DFT results

ordered Zr₀.₅Ti₀.₅S₂ (space group P3̄m1, trigonal) | r2SCAN+D3(BJ)-ATM | bulk modulus B 38 GPa